Calculated properties

* La2BiCuSe5 (Cmc2_1, No. 36): r2SCAN+rVV10 shifted to the HSE06 gap calculated onset above band gap 0.40 eV, onset of direct absorption at 10 per μm 1.98 eV, direct absorption at 589 nm 13 per μm, efficiency of an ideal solar cell 0.5 μm thick by direct absorption 23.4 %
* alpha-GeS: r2SCAN+rVV10 shifted to the HSE06 gap calculated onset above band gap 0.68 eV, onset of direct absorption at 10 per μm 2.49 eV, direct absorption at 589 nm 0.38 per μm, efficiency of an ideal solar cell 0.5 μm thick by direct absorption 14.8 %
* C10H10Br6CuN2 (P-1): r2SCAN+rVV10 shifted to the HSE06 gap calculated onset above band gap 0.16 eV, onset of direct absorption at 10 per μm 2.93 eV, direct absorption at 589 nm 0.00 per μm, efficiency of an ideal solar cell 0.5 μm thick by direct absorption 11.6 %
* MnNbVO6 (Cm, No. 8): r2SCAN+U shifted to the HSE06 gap calculated onset above band gap 0.11 eV, onset of direct absorption at 10 per μm 3.17 eV, direct absorption at 589 nm 0.00 per μm, efficiency of an ideal solar cell 0.5 μm thick by direct absorption 11.4 %
* BaF3 (P2_1/m, No. 11): r2SCAN shifted to the HSE06 gap calculated onset above band gap 0.08 eV, onset of direct absorption at 10 per μm 3.53 eV, direct absorption at 589 nm 0.00 per μm, efficiency of an ideal solar cell 0.5 μm thick by direct absorption 1.5 %
* Pb3S2Cl2 (C2/m, No. 12): r2SCAN+rVV10 shifted to the HSE06 gap calculated onset above band gap 0.46 eV, onset of direct absorption at 10 per μm 3.33 eV, direct absorption at 589 nm 0.00 per μm, efficiency of an ideal solar cell 0.5 μm thick by direct absorption 7.9 %
* V3Si2O5(OH)4 (P31m, No. 157): r2SCAN+U+rVV10 shifted to the HSE06 gap calculated onset above band gap 1.69 eV, onset of direct absorption at 10 per μm 5.34 eV, direct absorption at 589 nm 0.00 per μm, efficiency of an ideal solar cell 0.5 μm thick by direct absorption 4.6 %
* K2Na2CeS4 (C2/m, No. 12): r2SCAN+rVV10 shifted to the HSE06 gap calculated onset above band gap 0.34 eV, onset of direct absorption at 10 per μm 2.92 eV, direct absorption at 589 nm 0.00 per μm, efficiency of an ideal solar cell 0.5 μm thick by direct absorption 10.2 %
* K2BaBr6 (P-1): r2SCAN+rVV10 shifted to the HSE06 gap calculated onset above band gap 0.00 eV, onset of direct absorption at 10 per μm 3.07 eV, direct absorption at 589 nm 0.00 per μm, efficiency of an ideal solar cell 0.5 μm thick by direct absorption 3.8 %
* Tl2ReI2Br4 (C2/m, No. 12): r2SCAN+rVV10 shifted to the HSE06 gap calculated onset above band gap 0.34 eV, onset of direct absorption at 10 per μm 2.67 eV, direct absorption at 589 nm 0.00 per μm, efficiency of an ideal solar cell 0.5 μm thick by direct absorption 10.1 %
* Tl4BrCl3 (Pmmm): r2SCAN+rVV10 shifted to the HSE06 gap calculated onset above band gap 0.18 eV, onset of direct absorption at 10 per μm 3.86 eV, direct absorption at 589 nm 0.00 per μm, efficiency of an ideal solar cell 0.5 μm thick by direct absorption 9.6 %
* Rb5UTe5 (C2/m): r2SCAN+rVV10 shifted to the HSE06 gap calculated onset above band gap 0.07 eV, onset of direct absorption at 10 per μm 1.33 eV, direct absorption at 589 nm 9.6 per μm, efficiency of an ideal solar cell 0.5 μm thick by direct absorption 30.3 %
* TlMnScS3 (Cmcm): r2SCAN shifted to the HSE06 gap calculated onset above band gap 0.31 eV, onset of direct absorption at 10 per μm 2.89 eV, direct absorption at 589 nm 0.00 per μm, efficiency of an ideal solar cell 0.5 μm thick by direct absorption 8.4 %
* Na4CuPoO6 (C2/c, No. 15): r2SCAN shifted to the HSE06 gap calculated onset above band gap 0.69 eV, onset of direct absorption at 10 per μm 3.74 eV, direct absorption at 589 nm 0.00 per μm, efficiency of an ideal solar cell 0.5 μm thick by direct absorption 4.9 %
* ZnInGaTe2S2 (P1, No. 1): r2SCAN+rVV10 shifted to the HSE06 gap calculated onset above band gap 0.18 eV, onset of direct absorption at 10 per μm 2.83 eV, direct absorption at 589 nm 0.00 per μm, efficiency of an ideal solar cell 0.5 μm thick by direct absorption 16.3 %
* Au2TlP (I-42d, No. 122): r2SCAN+rVV10 shifted to the HSE06 gap calculated onset above band gap 0.48 eV, onset of direct absorption at 10 per μm 1.25 eV, direct absorption at 589 nm 35 per μm, efficiency of an ideal solar cell 0.5 μm thick by direct absorption 12.2 %
* Sr6Se5 (C2/m, No. 12): r2SCAN+rVV10 shifted to the HSE06 gap calculated onset above band gap 0.21 eV, onset of direct absorption at 10 per μm 1.61 eV, direct absorption at 589 nm 18 per μm, efficiency of an ideal solar cell 0.5 μm thick by direct absorption 20.2 %
* KSb2 (C2/m, No. 12): r2SCAN+rVV10 shifted to the HSE06 gap calculated onset above band gap 0.50 eV, onset of direct absorption at 10 per μm 1.35 eV, direct absorption at 589 nm 31 per μm, efficiency of an ideal solar cell 0.5 μm thick by direct absorption 15.7 %
* paracostibite CoSbS: r2SCAN shifted to the HSE06 gap calculated onset above band gap 0.24 eV, onset of direct absorption at 10 per μm 1.74 eV, direct absorption at 589 nm 35 per μm, efficiency of an ideal solar cell 0.5 μm thick by direct absorption 24.4 %
* Nb2NiOsSn2 (I-42d, No. 122): r2SCAN shifted to the HSE06 gap calculated onset above band gap 0.65 eV, onset of direct absorption at 10 per μm 1.57 eV, direct absorption at 589 nm 66 per μm, efficiency of an ideal solar cell 0.5 μm thick by direct absorption 11.5 %
* Ag2P2O7 (C2/m, No. 12): r2SCAN shifted to the HSE06 gap calculated onset above band gap 0.07 eV, onset of direct absorption at 10 per μm 2.21 eV, direct absorption at 589 nm 0.00 per μm, efficiency of an ideal solar cell 0.5 μm thick by direct absorption 19.0 %
* Rb2LiTiSb2 (Ibam): r2SCAN+rVV10 shifted to the HSE06 gap calculated onset above band gap 0.00 eV, onset of direct absorption at 10 per μm 2.32 eV, efficiency of an ideal solar cell 0.5 μm thick by direct absorption 30.5 %
* Ca3CoO6 (C2, No. 5): r2SCAN+U shifted to the HSE06 gap calculated onset above band gap 0.02 eV, onset of direct absorption at 10 per μm 1.83 eV, direct absorption at 589 nm 23 per μm, efficiency of an ideal solar cell 0.5 μm thick by direct absorption 30.5 %
* CaLaFeCrO6 (Pc, No. 7): r2SCAN+U shifted to the HSE06 gap calculated onset above band gap 0.02 eV, onset of direct absorption at 10 per μm 2.32 eV, direct absorption at 589 nm 0.00 per μm, efficiency of an ideal solar cell 0.5 μm thick by direct absorption 18.7 %